DFT results

| formula | case | method | remark | result |
|---|---|---|---|---|
| amorphous WO3 with 4.1 OH/nm² (model of the native oxide on W) | reaction O-H* + HfCl4 → O-HfCl3* + HCl at a full inhibitor layer of trimethoxy(propyl)silane (bound by Si(nPr)(OMe)3 + H* → SiC5H13O2* + CH4O; 2.0 per nm²), less one molecule per cell,, 10 Pa gas pressure, 1.46 nm² cell | transition-state theory on ωB97M-V//r2SCAN+rVV10 | not checked against measurements; an unconfirmed saddle; one patch of a glass that a learned potential made; with estimated vibrations | Arrhenius activation energy for reaction from the adsorbed state (250 °C) 1.52 eV; log k (base 10, k in s⁻¹) for the surface reaction from the adsorbed state at 250 °C -1.5; log10 of the reactive sticking probability at 250 °C -2.5 |
| bare Ir(111) | reaction Ru(EtCp)2 → C14H17Ru* + H* (by C-H scission; Ru(EtCp)2 = bis(ethylcyclopentadienyl)ruthenium), 1.02 nm² cell, gas at 10 Pa | transition-state theory on r2SCAN+rVV10 | this method missed its lab check on sticking probabilities; a higher saddle may lie on the way; crowded by its periodic images; the adsorbed molecule has a nearly broken bond; with estimated vibrations | Arrhenius activation energy for reaction from the adsorbed state (250 °C) 0.71 eV; log10 of the prefactor of the reaction from the adsorbed state in s⁻¹ at 250 °C 13.3; log k (base 10, k in s⁻¹) for the surface reaction from the adsorbed state at 250 °C 6.4 |
| bare rhodium(111) | reaction MoCl5 → MoCl4* + Cl* at a full inhibitor layer of butanethiol (bound by BuSH → C4H9S* + ½ H2; 7.0 per nm²), less one molecule per cell,, 10 Pa gas pressure, 0.99 nm² cell | transition-state theory on r2SCAN+rVV10 | not checked against measurements; an inhibitor lifts off the surface, over an unknown barrier; each molecule is taken to wait as the bound ion; from a constrained structure, not a true saddle; includes a rearrangement of the surface; r2SCAN+rVV10's magnetism here may be an artefact; the adsorbed precursor is ionized, so this holds only at about one per cell; the inhibitors move aside, over an unknown barrier; the reference layer relaxed to a lower form; the top may be a constrained point on the way into the layer; with estimated vibrations | Arrhenius activation energy for reaction from the adsorbed state (400 °C) 3.11 eV; log10 of the prefactor of the reaction from the adsorbed state in s⁻¹ at 400 °C 12.2; log k (base 10, k in s⁻¹) for the surface reaction from the adsorbed state at 400 °C -11.1 |
| surface-hydroxylated (-111)-oriented monoclinic HfO2 carrying 2.3 terminally bound and 2.3 bridged OH per nm² | reaction [C6H6N]* + MoCl5 → Cl* + [C6H6N]MoCl4 at a full inhibitor layer of aniline (bound by aniline + OH* → C6H6N* + H2O; 4.6 per nm²), 10 Pa gas pressure, 1.31 nm² cell | transition-state theory on optB88-vdW//r2SCAN+rVV10 | not checked against measurements; a higher saddle may lie on the way; an unconfirmed saddle; with estimated vibrations | Arrhenius activation energy for reaction from the adsorbed state (400 °C) 3.39 eV; log k (base 10, k in s⁻¹) for the surface reaction from the adsorbed state at 400 °C -13.4; lg(k_rev/s⁻¹), T = 400 °C -17.7; log10 of the reactive sticking probability at 400 °C -25.4 |
| bare Cu(111) | reaction [C6H6N]* + Ir(MeCp)(chd) → MeCp* + [C6H6N]Ir(chd) (Ir(MeCp)(chd) = (1,3-cyclohexadiene)(methylcyclopentadienyl)iridium) at a full inhibitor layer of aniline (bound by aniline → C6H6N* + ½ H2; 5.4 per nm²), less one molecule per cell,, 1.48 nm² cell, gas at 10 Pa | transition-state theory on optB88-vdW//r2SCAN+rVV10 | not checked against measurements; an inhibitor lifts off the surface, over an unknown barrier; from a constrained structure, not a true saddle; includes a rearrangement of the surface; the products lie above the transition state; the top may be a constrained point on the way into the layer; with estimated vibrations | Arrhenius activation energy for reaction from the adsorbed state (250 °C) 2.06 eV; log k (base 10, k in s⁻¹) for the surface reaction from the adsorbed state at 250 °C -6.1; lg(k_rev/s⁻¹), T = 250 °C 7.0; log10 of the reactive sticking probability at 250 °C -22.9 |
| a-SiO2 with an OH site density of 4.1 sites/nm² | reaction O-H* + MoO2Cl2 → O-MoO2Cl* + HCl at a full inhibitor layer of phenol (bound by phenol + OH* → C6H5O* + H2O; 4.1 per nm²), less one molecule per cell,, 10 Pa gas pressure, 1.45 nm² cell | transition-state theory on rev-vdW-DF2//r2SCAN+rVV10 | not checked against measurements; one patch of a glass that a learned potential made; the slab has a lower form; with estimated vibrations | Arrhenius activation energy for reaction from the adsorbed state (400 °C) 1.42 eV; log k (base 10, k in s⁻¹) for the surface reaction from the adsorbed state at 400 °C 1.0; lg(k_rev/s⁻¹), T = 400 °C 11.8; log10 of the reactive sticking probability at 400 °C -13.3 |
| O-terminated TiN(111) with 1 ML O on the sites of the next N layer and H on 1/3 of the O atoms | reaction C5H13O3Si* + H2O → C5H14O3Si + OH* at a full inhibitor layer of trimethoxy(propyl)silane (bound by Si(nPr)(OMe)3 + H* → SiC5H13O2* + CH4O; 1.8 per nm²), 10 Pa gas pressure, 1.62 nm² cell | transition-state theory on rev-vdW-DF2//r2SCAN+rVV10 | r2SCAN+rVV10 missed its lab check on layers' densities and losses; a higher saddle may lie on the way | Arrhenius activation energy for reaction from the adsorbed state (250 °C) 2.39 eV; log k (base 10, k in s⁻¹) for the surface reaction from the adsorbed state at 250 °C -10.8; lg(k_rev/s⁻¹), T = 250 °C -9.3; log10 of the reactive sticking probability at 250 °C -21.0 |
| amorphous Si3N4 surface with 4.3 NH2 nm⁻² and 4.3 NH nm⁻² | reaction N-H* + MoCl5 → N-MoCl4* + HCl at a full inhibitor layer of phenol (bound by phenol → C6H5O* + H*; 1.7 per nm²), less one molecule per cell,, 10 Pa gas pressure, 1.16 nm² cell | transition-state theory on optB88-vdW//r2SCAN+rVV10 | not checked against measurements; its edge-sharing tetrahedra may be unusually reactive; its electronic state is in doubt; one patch of a glass that a learned potential made; the slab has a lower form; with estimated vibrations | Arrhenius activation energy for reaction from the adsorbed state (400 °C) 0.69 eV; log k (base 10, k in s⁻¹) for the surface reaction from the adsorbed state at 400 °C 8.0 |
| bare CoSi2(111), ending in a Si-Co-Si trilayer | reaction MoO2Cl2 → MoO2Cl* + Cl* at a full inhibitor layer of butanethiol (bound by BuSH → C4H9S* + H*; 3.6 per nm²), less one molecule per cell,, 1.10 nm² cell, gas at 10 Pa | transition-state theory on rev-vdW-DF2//r2SCAN+rVV10 | not checked against measurements; with estimated vibrations | Arrhenius activation energy for reaction from the adsorbed state (400 °C) 0.35 eV; log k (base 10, k in s⁻¹) for the surface reaction from the adsorbed state at 400 °C 10.6; lg(k_rev/s⁻¹), T = 400 °C 12.1; log10 of the forward turnover frequency in s⁻¹ at 400 °C, neglecting the reverse reaction 4.2 |
| bare TiC(100) | reaction Hf(NMe2)4 → Hf(NMe2)3* + NMe2* (Hf(NMe2)4 = tetrakis(dimethylamido)hafnium), 1.21 nm² cell, gas at 10 Pa | transition-state theory on rev-vdW-DF2//r2SCAN+rVV10 | this method missed its lab check on sticking probabilities; crowded by its periodic images | Arrhenius activation energy for reaction from the adsorbed state (250 °C) 1.02 eV; log k (base 10, k in s⁻¹) for the surface reaction from the adsorbed state at 250 °C 3.8; lg(k_rev/s⁻¹), T = 250 °C 6.5; log10 of the forward turnover frequency in s⁻¹ at 250 °C, neglecting the reverse reaction 3.6 |
| bare molybdenum(110) | reaction Mo(CO)6 → Mo(CO)6* (between the inhibitors) at a full inhibitor layer of C6H6 (bound by C6H6 → C6H5* + ½ H2; 2.6 per nm²), 10 Pa gas pressure, 1.54 nm² cell | transition-state theory on r2SCAN+rVV10 | not checked against measurements; from a constrained structure, not a true saddle; the inhibitors move aside, over an unknown barrier; the top is only an upper limit; the top may be a constrained point on the way into the layer; with estimated vibrations | Arrhenius activation energy for reaction from the adsorbed state (250 °C) 0.67 eV; log10 of the prefactor of the reaction from the adsorbed state in s⁻¹ at 250 °C 9.4; log k (base 10, k in s⁻¹) for the surface reaction from the adsorbed state at 250 °C 2.9; lg(k_rev/s⁻¹), T = 250 °C -15.7; log10 of the reactive sticking probability at 250 °C -9.2 |
| native oxide of molybdenum, modeled as amorphous MoO3 with 4.1 OH per nm² | reaction [C4H9O3P]H* + MoCl5 → [C4H9O3P]MoCl4* + HCl at a full inhibitor layer of butylphosphonic acid (bound by BuPO3H2 + OH* → PC4H10O3* + H2O; 3.4 per nm²), 10 Pa gas pressure, 1.46 nm² cell | transition-state theory on rev-vdW-DF2//r2SCAN+rVV10 | not checked against measurements; from a constrained structure, not a true saddle; one patch of a glass that a learned potential made; the products lie above the transition state; with estimated vibrations | Arrhenius activation energy for reaction from the adsorbed state (400 °C) 0.65 eV; log k (base 10, k in s⁻¹) for the surface reaction from the adsorbed state at 400 °C 8.3; log10 of the reactive sticking probability at 400 °C -4.2 |
| 4H-SiC(0001), with one H on each top Si atom | reaction Si-H* + MoF6 → Si-F* + MoHF5, 0.98 nm² cell, gas at 10 Pa | transition-state theory on r2SCAN+rVV10 | this method missed its lab check on sticking probabilities; an electron probably moves on adsorption; on the hexagonally stacked one of this polytype's two terraces | Arrhenius activation energy for reaction from the adsorbed state (250 °C) 1.27 eV; log10 of the prefactor of the reaction from the adsorbed state in s⁻¹ at 250 °C 11.2; log k (base 10, k in s⁻¹) for the surface reaction from the adsorbed state at 250 °C -1.0 |
| bare W(110) | reaction [C3H2N2]H* + Hf(NMe2)4 → [C3H2N2]Hf(NMe2)3* + HNMe2 (Hf(NMe2)4 = tetrakis(dimethylamido)hafnium) at a full inhibitor layer of imidazole (bound by imidazole → C3H3N2* + ½ H2; 6.1 per nm²), 1.48 nm² cell, gas at 10 Pa | transition-state theory on r2SCAN+rVV10 | not checked against measurements; with estimated vibrations | Arrhenius activation energy for reaction from the adsorbed state (250 °C) 1.20 eV; log10 of the prefactor of the reaction from the adsorbed state in s⁻¹ at 250 °C 8.5; log k (base 10, k in s⁻¹) for the surface reaction from the adsorbed state at 250 °C -3.1; lg(k_rev/s⁻¹), T = 250 °C 12.2; log10 of the reactive sticking probability at 250 °C -16.1 |
| clean C54-TiSi2(001) surface | reaction C6H9* + H2O → hexyne + OH* at a full inhibitor layer of 3-hexyne (bound by hexyne → C6H9* + H*; 2.6 per nm²), 10 Pa gas pressure, 1.57 nm² cell | transition-state theory on optB88-vdW//r2SCAN+rVV10 | r2SCAN+rVV10 missed its lab check on layers' densities and losses; the slab has a lower form; with estimated vibrations | Arrhenius activation energy for reaction from the adsorbed state (250 °C) 0.19 eV; log k (base 10, k in s⁻¹) for the surface reaction from the adsorbed state at 250 °C 10.0; lg(k_rev/s⁻¹), T = 250 °C 4.4; Arrhenius desorption energy E_des of the gaseous product, T = 250 °C 1.72 eV; common logarithm of k_des in s⁻¹ for the volatile product at 250 °C 2.8; log10 of the reactive sticking probability at 250 °C -6.0 |
| pristine NiAl(110) | reaction Ru(EtCp)2 → C14H17Ru* + H* (by C-H scission; Ru(EtCp)2 = bis(ethylcyclopentadienyl)ruthenium) at a full inhibitor layer of aniline (bound by aniline → C6H6N* + ½ H2; 4.3 per nm²), less one molecule per cell,, 10 Pa gas pressure, 0.92 nm² cell | transition-state theory on rev-vdW-DF2//r2SCAN+rVV10 | not checked against measurements; crowded by its periodic images; with estimated vibrations | Arrhenius activation energy for reaction from the adsorbed state (250 °C) 1.85 eV; log k (base 10, k in s⁻¹) for the surface reaction from the adsorbed state at 250 °C -3.8 |